Ti2CN (space group I41/amd), interstitial Ge, an ordered alloy
functional: DFT (r2SCAN)
remark: not checked against measurements; it pushes an atom of N off its site
solution energy of Ge relative to bulk Ge: 9.02 eV

cubic CoSi₂ (cobalt silicide) (space group Fm3̄m), P interstitial (Pᵢ), most stable site, P takes a site of Co and pushes that atom out, P next to 1 Co and 8 Si, host Co displaced off the lattice sites, P taken from P2 gas
functional: PBEsol on rescaled r2SCAN geometries
remark: not checked against measurements
solution energy without ZPE correction: -0.20 eV
energy of solution corrected for zero-point vibrations using r2SCAN frequencies: -0.16 eV

Ta4N5 (space group I4/m), Ga on N's site, the lowest of the inequivalent sites
functional: RPBE on r2SCAN geometries
remark: not checked against measurements
E_sol(Ga) vs. bulk Ga and N₂: 4.36 eV

one additional Rh atom in a low-density amorphous SiO₂ network, charge +1, Fermi level at mid-gap, mean over cells' lowest sites
functional: DD-PBE0 on r2SCAN geometries
remark: not checked against measurements; the glass is a bond-switching model
solution energy with a gas-phase Rh atom as reference: -2.01 eV

Ta5N6 (space group P63/mcm), Cd on N's site
functional: RPBE on r2SCAN geometries
remark: not checked against measurements
E_sol(Cd) vs. bulk Cd and N₂: 5.07 eV

cubic HfC (hafnium carbide) (space group Fm3̄m), bound Cl–vacancy pair, with the vacancy on the Hf site,, Cl next to 5 Hf and 5 C, host C displaced off the lattice sites, including the vacancy's formation, Cl taken from Cl2 gas, removed Hf referred to the pure element
functional: RPBE on rescaled r2SCAN geometries
remark: not checked against measurements
solution energy without ZPE correction: 6.90 eV
energy of solution corrected for zero-point vibrations using r2SCAN frequencies: 6.94 eV

tetragonal WSi₂ (tungsten silicide) (space group I4/mmm), bound H–vacancy pair, with the vacancy on the Si site,, H next to 1 W and 4 Si, including the vacancy's formation, H taken from H2 gas, removed Si referred to the pure element
functional: PBEsol on rescaled r2SCAN geometries
remark: not checked against measurements; vacancy energies converge slowly with the cell's size in this crystal
solution energy without ZPE correction: 1.80 eV
energy of solution corrected for zero-point vibrations using r2SCAN frequencies: 1.82 eV

orthorhombic Mo₂C (molybdenum carbide) (space group Pbcn), C-site Rh (Rh_{C})
functional: DFT (r2SCAN)
remark: not checked against measurements
heat of solution of rhodium (references: bulk Rh, diamond-phase carbon): 4.72 eV

hexagonal WC (tungsten carbide) (space group P6̄m2), Pt interstitial (Ptᵢ)
functional: RPBE on r2SCAN geometries
remark: not checked against measurements; it pushes an atom of C off its site
solution energy of Pt relative to bulk Pt: 11.48 eV

an extra P atom in amorphous Ta40W35Si25, relaxed from the largest voids, mean over sites
functional: PBEsol on r2SCAN geometries
remark: not checked against measurements; a learned potential made the glass; the glass settled further at some sites
solution energy relative to bulk P: -0.82 eV

TiAlN2 (space group I41/amd), Ar trapped at a vacancy of Al, Ar next to 6 N and 3 Ti and 5 Al, one Ti atom moved from its own site to a site of Al, including the vacancy's formation, Ar taken from Ar gas, removed Al referred to the pure element
functional: r2SCAN+rVV10 on rescaled r2SCAN geometries
remark: not checked against measurements
solution energy without ZPE correction: 9.72 eV
energy of solution corrected for zero-point vibrations using r2SCAN frequencies: 9.78 eV

Si₅₂N₅₆H₁₆ supercell representing Si-rich amorphous SiN:H with 13 at% H, one Ar atom, at one cell's lowest site, centred 2.39 Å from the nearest atom of the undisturbed glass, closest contact Ar to H 2.58 Å
functional: PBE0-D3(BJ) on r2SCAN+rVV10 geometries
remark: not checked against measurements; the glass is a bond-switching model
solution energy E_sol (gas-phase reference, negative = bound): -0.09 eV

tetragonal Nb₄N₃ (niobium nitride) (space group I4/mmm), Nb-site Pd (Pd_{Nb}), the lowest of the inequivalent sites
functional: DFT (r2SCAN)
remark: not checked against measurements
solution energy of Pd relative to bulk Pd and bulk Nb: 2.47 eV

Ti5Si3 (space group P63/mcm), Cd on Ti's site, the lowest of the inequivalent sites, rich limits set by the pure elements or spontaneous vacancies, ignoring other compounds
functional: optB86b-vdW on r2SCAN geometries
remark: not checked against measurements
Cd impurity formation energy in the Ti-rich limit, referenced to bulk Cd: 1.85 eV
Cd impurity formation energy in the Si-rich limit, referenced to bulk Cd: 0.61 eV

Mo atom dissolved interstitially in amorphous GeS₂, charge +1, Fermi level at mid-gap, mean over cells' lowest sites
functional: DD-PBE0 on r2SCAN geometries
remark: not checked against measurements; a learned potential made the glass; the guest binds to a flaw of the glass in some cells
solution energy with a gas-phase Mo atom as reference: -5.25 eV

hexagonal NbSi₂ (niobium silicide) (space group P6₂22), Nb-site Bi (Bi_{Nb})
functional: PBEsol on r2SCAN geometries
remark: not checked against measurements
solution energy of Bi relative to bulk Bi and bulk Nb: 6.18 eV